Crystal & System & Functional & Remark & Result \\
\hline
Si-I & interstitial Cu atom adjacent to an Al substitutional, energetically preferred configuration in each charge state & hybrid DFT (HSE06) & - & minimum principal component of the elastic dipole tensor for q = 0 (positive = expansive) 5.5 eV; middle principal value of the elastic dipole tensor P$_{ij}$ at q = 0 (positive = expands the crystal) 5.5 eV; largest principal value of the elastic dipole tensor in charge state 0 (positive for lattice expansion) 7.9 eV \\
gaseous AlPhCl2⁺ & doublet, cation of: dichloro(phenyl)aluminium & ωB97X-D3(BJ) & - & E$_{ZPE}$ 2.491 eV \\
pristine Pt(111) & one impact of a neutral 6.8 eV Xe atom, projectile launched 30° from the normal, aimed to miss one top-layer platinum atom by 1.18 Å and another by 1.58 Å, 0 K substrate, depths taken from the highest host atom, negative above it & r2SCAN molecular dynamics & one trajectory, not a mean & kinetic energy (KE) of the bombarding particle after 1.3 fs 6.87 eV; kinetic energy (KE) of the bombarding particle after 24 fs 6.92 eV; kinetic energy (KE) of the bombarding particle after 44.4 fs 6.85 eV; kinetic energy (KE) of the bombarding particle after 65.1 fs 6.34 eV; kinetic energy (KE) of the bombarding particle after 88.1 fs 3.40 eV; kinetic energy (KE) of the bombarding particle after 93.9 fs 2.51 eV \\
cyclo[CH$_2$CH$_2$CH$_2$CH$_2$CH$_2$CH$_2$]* → cyclo[CH$_2$CH$_2$CH$_2$CH$_2$CH$_2$CH]* + H* on Ir(211) & - & harmonic transition-state theory on optB88-vdW//rev-vdW-DF2 & the same calculation in rev-vdW-DF2 missed its lab check on barriers & 200 °C forward rate constant, log10(k/s⁻¹) 9.3; 300 °C forward rate constant, log10(k/s⁻¹) 9.9; 400 °C forward rate constant, log10(k/s⁻¹) 10.3; log10 of the reverse rate constant in s⁻¹ at 300 °C, per site at unit coverages 5.1; base-10 logarithm of the reactive sticking coefficient at 300 °C 0.0 \\